formula, case, method, ⁷⁵As NQCC [MHz], integrated spin magnetization in the atom's Voronoi volume [electrons]
ZB GaAs, "As_i defect, charge 0, spin 1/2, about Cs symmetry, nucleus: As with 1 As at 2.38 Å and 3 Ga at 2.38 to 2.59 Å, part of the defect, 2.38 Å from the atom with the most spin", DD-PBE0 on HSE06 geometries, -121, 0.218